amorphous SiBCN (hydrogen content 8 at.%, cell composition Si28B24N54C8H10), reaction B-C + NH3 → B-NH2 + H-C of one molecule with one B-C bond, for one typical 1.57 Å bond joining the target B (neighbors: 2 N, 1 C) to the leaving C (neighbors: 2 B, 2 Si, angles to this bond 108°, 113° and 114°) / transition-state theory on r²SCAN+rVV10 (remark: not checked against measurements; the glass is a bond-switching model; no tunnelling or back reaction) / log10 of the prefactor in s⁻¹ (including the zero-point term, 25 °C): 14.5 / log10 of the prefactor in s⁻¹ (including the zero-point term, 400 °C): 13.8 / log10 of the prefactor in s⁻¹ (including the zero-point term, 900 °C): 13.6
α-cristobalite SiO2(101) with 4.9 NH2 per nm², surface N atom (bonded to H and Si, and to Hf of the adsorbate; 0.4 Å below the adsorbate-free surface's top heavy atom) beside the adsorbed product of the step N-H* + HfCl4 → N-HfCl3* + HCl, coverage 0.61 per nm² / PBEsol ΔSCF on r²SCAN+rVV10 geometries (remark: its lab check passed, but had no case like this; one of several forms of this termination; the surface is metastable, as it has a lower form; the product may have lower forms) / core-level N 1s binding energy (from the vacuum level of the adsorbate-free surface, calibrated to one measured line): 401.51 eV
hydroxylated wurtzite ZnO(0001), with 5.6 bridging OH per nm², surface O atom (bonded to H and Zn, and to Ga of the adsorbate; donating an H bond to O; 0.4 Å above the adsorbate-free surface's top heavy atom) beside the adsorbed product of the step O-H* + GaMe3 → O-GaMe2* + CH4, coverage 0.92 per nm² / r²SCAN ΔSCF on r²SCAN+rVV10 geometries (remark: its lab check passed, but had no case like this; the slab has an unscreened polarization field; the slab's own field lowers the top's lines by roughly 0.2 eV against the substrate's; the product may have lower forms) / core-level O 1s binding energy (from the vacuum level of the adsorbate-free surface, calibrated to one measured line): 534.46 eV / core-level O 1s binding-energy shift (relative to the substrate's own line): 1.18 eV / initial-state part of the O 1s shift (relative to the substrate's own line): 0.11 eV
gaseous Bi(NMe2)2⁻, singlet, anion of: bis(dimethylamido)bismuth / ωB97X-D3(BJ) / Hirshfeld charge on the Bi atom: -0.13 e / Hirshfeld charge on each dimethylamido ligand: -0.43 e
Si vacancy near the SiO2/4H-SiC interface, with SiO2 on both polar faces, 0.7 Å into the 4H-SiC from interface 1, the Si face, (0001), of 4H-SiC against SiO2, at a site bonded to 3 C + 1 O / TASK (remark: one site in one model; the defect moves or rebonds away from this site; includes a wider rearrangement of the stack; not converged with the cell's size; the same calculation in HSE06 missed its lab check) / transition level above valence band of 4H-SiC (0/-2): 1.53 eV
a-InGaZnO4 at a low density of 4.75 g/cm³, interstitial H (charge 0; as H on metal; nearest metals Zn at 1.7 Å, Ga at 2.0 Å, Zn at 3.3 Å, Zn at 3.7 Å and In at 3.7 Å) / LAK on r²SCAN geometries (remark: not checked against measurements; a learned potential made the glass; the structure isn't a minimum in HSE06; this form is never the stable one in HSE06) / standard deviation of the whole ESR pattern from In, Ga and H hyperfine splittings: 14.4 mT / standard deviation of the whole ESR pattern from In, Ga and H hyperfine splittings (without the nucleus that adds most): 11.5 mT / participation ratio of the spin (as a share of a cell of about 170 atoms): 0.041
F_O in the Mo(110)/a-SiO2/Mo(110) stack with 1.8 excess O per nm², 3.2 Å from the electrode's outer plane at interface 1, in the amorphous SiO2, at a site bonded to 2 Mo + 1 Si, 8.9×10¹³ per cm² / GGA-PBEsol (remark: one site in one model; the defect moves or rebonds away from this site; includes another atom's leaving its site; includes a wider rearrangement of the stack; not checked against measurements) / formation energy at the electrode's Fermi level (against F2 molecules and O2 molecules): -0.06 eV
(0001)-oriented wurtzite-type AlN between N-terminated MoN(0001) electrodes at zero bias, 8 cation layers thick, NiAs-type MoN strained to match the film, abrupt interfaces, single domain / RPBE on r²SCAN+rVV10 geometries (remark: the same calculation in HSE06 missed its lab check; an electrode reconstructed) / electron barrier (interface that the polarization points away from): 2.72 eV / electron barrier (interface that the polarization points toward): 3.44 eV / hole barrier (interface that the polarization points away from): 1.64 eV / hole barrier (interface that the polarization points toward): 0.92 eV
CO on the bare p(2×2)-reconstructed Si(100) surface with buckled dimers, associative (non-dissociative) adsorption at 0.85 nm⁻² / r²SCAN+rVV10 (remark: this method missed its lab check) / adsorption energy (negative if bound): -1.06 eV
monoclinic Al7BN8 (Cm), C_{N} center, ordered alloy, substitution at a 2a site surrounded by 1 boron and 3 aluminum atoms on average 1.83 Å away, grown to best favour this substitution, with carbon and nitrogen chemical potentials of 0 and -2.59 eV referenced to the pure elements / r²SCAN with HSE06 band edges (remark: the host itself is unstable; the chemical potentials are unsure; not checked against measurements) / formation energy with Fermi level at valence band top (charge +2): -0.52 eV / formation energy with Fermi level at valence band top (charge +1): 0.73 eV / formation energy with Fermi level at valence band top (charge 0): 1.97 eV / formation energy with Fermi level at valence band top (charge -1): 3.77 eV / formation energy with Fermi level in mid gap: 1.23 eV
reaction H2* + F* → HF* + H* on Mo/N-terminated β-Mo2N(001) / RPBE//rev-vdW-DF2 / activation barrier from the separately adsorbed reactants: 1.21 eV
orthorhombic SrAu3In3 (Pmmn), relaxed using the r2SCAN functional, a the shortest axis and c the longest / PBEsol + Boltzmann transport with a constant relaxation time (remark: the same calculation in r2SCAN missed its lab check on Hall coefficients for a constant mean free path; a component's sign depends on the scattering that is assumed) / ordinary weak-field Hall coefficient at 295 K (negative if electron-like) (field along a): 3.91 ×10⁻¹⁰ m³/C / ordinary weak-field Hall coefficient at 295 K (negative if electron-like) (field along b): 1.12 ×10⁻¹⁰ m³/C / ordinary weak-field Hall coefficient at 295 K (negative if electron-like) (field along c): -0.375 ×10⁻¹⁰ m³/C / ordinary weak-field Hall coefficient at 295 K (negative if electron-like) (averaged over directions): 1.55 ×10⁻¹⁰ m³/C
gaseous TeHMe, name: hydrido(methyl)tellurium / binary-encounter-Bethe (BEB) theory on Hartree-Fock orbitals with an ωB97M-V threshold (remark: not checked against measurements) / peak total electron-impact ionization cross section: 8.84 Å² / electron energy at the peak of the ionization cross section: 58 eV
the gas-phase silylation MoBr4 + SiH4 → Mo(SiH3)Br3 + HBr / transition-state theory with Eckart tunneling on PBE0-D3(BJ)//ωB97X-D3(BJ) (remark: not checked against measurements) / log10 of the rate constant in cm³ molecule⁻¹ s⁻¹ (100 °C, high-pressure limit): -27.7 / log10 of the rate constant in cm³ molecule⁻¹ s⁻¹ (200 °C, high-pressure limit): -24.4 / log10 of the rate constant in cm³ molecule⁻¹ s⁻¹ (300 °C, high-pressure limit): -22.2 / log10 of the rate constant in cm³ molecule⁻¹ s⁻¹ (400 °C, high-pressure limit): -20.6
B3 AlP, Mo_{Al} center, defect charge +1, spin magnetic moment 2 μ_B / GGA-PBEsol / on-site force constant of Mo (in any direction): 16.3 eV/Å²
hydroxylated α-Al2O3(1-102), with 4.1 terminal OH and 4.1 bridging OH per nm², surface Al atom (bonded to 5 O, and to Cl of the adsorbate; 1.7 Å below the adsorbate-free surface's top heavy atom; one of 2 alike) beside the adsorbed product of the step O-H* + HfCl4 → O-HfCl3* + HCl, coverage 0.82 per nm² / PBEsol ΔSCF on r²SCAN+rVV10 geometries (remark: its lab check passed, but had no case like this; its calibration, in a metal, may not carry over; the product may have lower forms) / core-level Al 2p3/2 binding energy (from the vacuum level of the adsorbate-free surface, calibrated to one measured line): 78.82 eV
CH2CO_ads on ruthenium (0001) / r²SCAN+rVV10//rev-vdW-DF2 (remark: the same calculation in rev-vdW-DF2 missed its lab check on binding energies) / harmonic free energy of adsorption at 10 Pa (200 °C): -1.01 eV / harmonic free energy of adsorption at 10 Pa (300 °C): -0.74 eV / harmonic free energy of adsorption at 10 Pa (400 °C): -0.47 eV
gaseous BCl2(OSiMe3)⁺, doublet, cation of: dichloro(trimethylsiloxy)borane / ωB97X-D3(BJ) / zero-point energy: 3.280 eV
antiparallel BL SnSe2 in the AbC AcB → AbC BaC sliding transition, under 8 GPa of vertical compressive stress, atomic planes lettered upward, capitals mark anions / optB86b-vdW (remark: not checked against measurements; sensitive to the choice of valence shells) / sliding barrier: 100.03 meV per unit cell / sliding barrier per area: 7.870 meV/Å² / peak interlayer shear stress: 1775 MPa
clean (110) facet of W, H2O adsorbed on a full inhibitor layer of hexafluoroacetylacetone (enol) (bound by Hhfac → C5HO2F6* + ½ H2; 2.0 per nm²), at a gas pressure of 10 Pa, in a 1.48 nm² simulation cell / transition-state theory on optB88-vdW//r²SCAN+rVV10 (remark: r2SCAN+rVV10 missed its lab check on layers' densities and losses) / log10 of the equilibrium fractional coverage by the intact molecule, ignoring reactions (250 °C): -2.5
amorphous In-Ga-Zn oxide (In:Ga:Zn = 1:1:2), O atom (neighbours Ga at 1.85 Å (which has 3 O), Zn at 2.00 Å (4 O), Zn at 2.12 Å (5 O), In at 2.26 Å (6 O); 3.03 Å from the defect) at an O vacancy (charge +1; the missing O was bonded to 2 In, 1 Ga and 1 Zn; nearest metals Ga at 1.9 Å, In at 2.1 Å, Zn at 2.5 Å, In at 2.7 Å and Ga at 3.0 Å) / LAK on r²SCAN geometries (remark: not checked against measurements; a learned potential made the glass; this form is never the stable one in HSE06) / isotropic ¹⁷O hyperfine coupling: -40.0 MHz / principal ¹⁷O hyperfine value (smallest in size): -31.3 MHz / principal ¹⁷O hyperfine value (middle in size): -31.6 MHz / principal ¹⁷O hyperfine value (largest in size): -57.0 MHz
clean (100) surface of TiN, reaction [C6H4N3]* + MoO2Cl2 → Cl* + [C6H4N3]MoO2Cl* at a full inhibitor layer of benzotriazole (bound by benzotriazole → C6H4N3* + ½ H2; 5.0 per nm²), less one molecule per cell,, 1.78 nm² surface unit cell / r²SCAN+rVV10 (remark: not checked against measurements; an unconfirmed saddle) / transition-state energy (relative to the separated reactants): 0.91 eV
hexagonal Os (P63/mmc), freestanding [2-1-10]-oriented nanowire, 1.53 nm in diameter,, 36-atom repeat unit / r²SCAN / mean change in bond length on relaxing from the ideal cut: -1.1 % / largest distance between nuclei across the wire: 14.5 Å
bixbyite In2O3 (Ia-3), interstitial K / DD-RSH-CAM (remark: a lower state may be missing; this method missed its lab check) / highest stable charge: 1 e / lowest stable charge: 0.00 e